Computed values

formula; space group; functional; remark; net magnetic moment μ [Bohr magnetons per atom]
ZrTi3As2; I4mm; r2SCAN; -; 0.00
Ba24HfMo7O48; P1; r2SCAN; the magnetic order is undecided; 0.03